Simulation summary

With r2SCAN, we obtain for a Si dangling bond (backed by three O) near the interface of SiO2 on Si(001) (model 3) (3.6 Å into the amorphous SiO2 from interface 2, total charge 0, reaction: Si-H + NH3 → Si-NH2 + H2) (remark: one path at one site in one model; the products have a lower arrangement; not checked against measurements) a reverse activation energy of 1.68 eV.

Calculations on a Ga atom (bonded to 5 O; 3.78 Å from the defect) at interstitial H (charge -1; as H on metal; nearest metals Ga at 1.7 Å, Zn at 1.9 Å, Zn at 2.6 Å, Ga at 3.1 Å and Ga at 3.3 Å) in amorphous In-Ga-Zn oxide (In:Ga:Zn = 1:4:1) with r2SCAN (remark: such values missed their lab check; a learned potential made the glass; usually not the lowest form at this charge) yield a ⁷¹Ga quadrupole coupling C_Q (eQV_zz/h) of 15.7 MHz and an EFG asymmetry parameter η of 0.29.

Calculations on an N atom (in C4H11N; bonded to 2 H and C, and to Si of the surface; donating 2 H bonds to Cl) of reacted tBuNH2 (bonded to the surface, from which Cl came loose) on Si(100)-(2×1), with one Cl on each dimer atom (coverage 0.85 per nm²) with HSE06 ΔSCF on r2SCAN+rVV10 geometries (remark: other products may be lower) yield a BE(N 1s) relative to E_vac of the surface prior to adsorption (single-line experimental calibration) of 406.08 eV.

Calculations on a pair made of Si substituting for Hf and W substituting for Hf in monoclinic HfO₂ in P2₁/c, monoclinic (net spin 2 μB at charge -2 and 1 μB at charge -3, in a metastable form at charge -2) with HSE06 (remark: the pair isn't bound at some charges; the host also self-traps holes; such values missed their lab check) yield a luminescence band width at 0 K for capture of a hole by the defect with charge -3 of 0.49 eV.

Calculations on the reaction Ru(C6H6)(tmm)* → Ru(cyclo[CCHCHCHCHCH])(tmm)* + H* on Ru(0001) precovered with 7.5 CO per nm² (1.59 nm² cell, tmm: trimethylenemethane) with harmonic transition-state theory on rev-vdW-DF2 (remark: this method missed its lab check on clean surfaces' barriers; may be too fast, as any rise to the separated fragments isn't counted) yield a log10 of the forward rate constant in s⁻¹ at 200 °C of 4.5, a log10 of the forward rate constant in s⁻¹ at 300 °C of 6.0 and a log10 of the forward rate constant in s⁻¹ at 400 °C of 7.0.

Calculations on O on P's site next to interstitial H in zinc-blende GaP in F-43m (charge +1, spin 1/2, about Cs symmetry, nucleus: P with 4 Ga at 2.35 to 2.36 Å, 5.82 Å from the atom with the most spin, mean of 2 alike) with HSE06 (remark: this charge is never the stable one; the isotropic part lacks core polarization) yield an isotropic ³¹P hyperfine coupling constant of 36.2 MHz and an axial hyperfine parameter b of phosphorus-31 (with A∥ = a + 2b) of 5.48 MHz.

Calculations on Be substituting for Sc in cubic AlSc in Pm3̄m, cubic (rich limits set by the pure elements or spontaneous vacancies, ignoring other compounds) with optB86b-vdW on r2SCAN geometries (remark: not checked against measurements; may not be converged with the cell's size) yield a solution energy of Be under Sc-rich conditions, relative to bulk Be of 1.65 eV and a solution energy of Be under Al-rich conditions, relative to bulk Be of 0.70 eV.

With r2SCAN, we obtain for an In atom (neighbours O at 2.07, 2.09, 2.14 and 2.27 Å; H at 1.98 Å; nearest metal Zn at 3.17 Å; 1.98 Å from the defect) at an O vacancy with one H 2.6 Å away (charge -1; as H on metal; the missing O was bonded to 2 In and 1 Zn; the metals nearest to the vacant site are In at 1.5 Å, In at 1.9 Å, Zn at 3.3 Å, Zn at 3.4 Å and Zn at 3.5 Å) in amorphous InGaZnO₄ with a low mass density of 5.53 g cm⁻³ (remark: not checked against measurements; a learned potential made the glass; the structure isn't a minimum in HSE06; metals trap two of the electrons, and in HSE06 such forms are almost never as stable as charge +1; without the cell's charged background, about 0.2 eV higher per unit of positive charge; with the core hole its sign may differ) an In 1s XPS binding energy shift (initial-state approximation) referenced to the mean of all In sites in the defect-free film of 0.23 eV and an initial-state In 1s core-level shift (CLS) from the same atom's binding energy in the pristine structure of -0.30 eV.

With B3LYP-D4/C-PCM, we obtain for the second intermediate in the aqueous oxidation of the Si-Ge bond of SiH2(OH)-GeH3 (a cluster model of SiGe) by peracetic acid with HF (3 further explicit waters, etchant at 1 mol/L, its parts already together, multistep oxidation; at this point: adduct) a Si–Ge distance to the leaving group of 2.482 Å, a silicon–fluorine distance in the new bond of 1.727 Å and a ∠(new ligand–central atom–leaving group) of 96 degrees.

Calculations on Na adatom on freestanding perfect graphene, biaxially stretched by 4% (where it lands) with r2SCAN+rVV10 (remark: this method missed its lab check) yield a distance of the atom from the monolayer mid-plane of 2.18 Å.

With HSE06 on r2SCAN geometries, we obtain for an O atom (bonded to 1 Ga and 2 Zn; 3.83 Å from the defect) at interstitial H (charge -1; as a hydroxyl; nearest metals Ga at 2.4 Å, Zn at 2.7 Å, Ga at 2.7 Å, Ga at 3.0 Å and Zn at 3.1 Å) in a-GaZnO (Ga:Zn = 2:1) (remark: such values missed their lab check; a learned potential made the glass; metals trap two of the electrons; the sign means little, as η is near 1) a ¹⁷O C_Q of -4.88 MHz.

Calculations on the reaction Mo((CH₃)₃CN)2Cl₂* → Mo((CH₃)₃CN)2Cl* + Cl* on Mo(110) precovered with 24.0 B per nm² (1.75 nm² cell) with rev-vdW-DF2 (remark: this method missed its lab check on clean surfaces' barriers; the barrier may be far too high, as the path may not begin at the reactant's lowest pose; the search may have missed a lower arrangement of the layer; no saddle was found on the path) yield a peak energy of the proposed reaction pathway with respect to the gaseous reactant of -2.50 eV.

With HSE06 at r2SCAN's lattice, we obtain for a pair made of O substituting for N and Si substituting for B in zinc blende BN (charge 0, Cs symmetry, atom: the defect's O, with 2 B and 1 Si as neighbours) a highest local vibrational mode (LVM) frequency with only this atom allowed to move of 872 cm⁻¹.

Calculations on the reaction H2* → 2 H* on Ru/Si-terminated CsCl-type RuSi(110) precovered with 14.4 H per nm² (0.97 nm² cell) with r2SCAN+rVV10//rev-vdW-DF2 (remark: the same calculation in rev-vdW-DF2 missed its lab check on clean surfaces' barriers; getting through the layer probably has a higher barrier; it binds differently on the clean surface; the top lies below the separated reactants or products) yield a difference in gas-referenced transition-state energy between the covered and clean surfaces (covered − clean) of 0.18 eV.

Calculations on 1L-ZrS₂ on polar 1L-CuInP₂Se₆ (√3×√3 on 1×1 cells, rotated by 30°, the polar layer strained to fit, as the polar layer's dipole switches from away from ZrS2 to toward it) with r2SCAN+rVV10 (remark: not checked against measurements) yield an area-normalized energy change of -0.78 meV/Å², a change in the electrostatic potential jump across the slab (upper minus lower vacuum) of 0.702 V, a valence-band offset shift Δ[Ev(ZrS₂) − Ev(polar layer)] of -0.314 eV, a CBO change (ZrS₂ minus polar layer) of -0.331 eV and a shift in mean atomic-site electrostatic potential of ZrS₂ with respect to that of the polar layer of 0.332 V.

Calculations on InAlP₂ (P-4m2) with a substitutional Zn concentration of 6.8×10²⁰/cm³ (6.25% of In lattice sites) (ordered alloy, periodic array of neutral dopants, at the undoped r2SCAN lattice, no spin-orbit coupling) with HSE06 on r2SCAN geometries (remark: not checked against measurements) yield a free-hole-to-acceptor ratio p/NA of 1 and a calculated host bandgap before doping of 2.266 eV.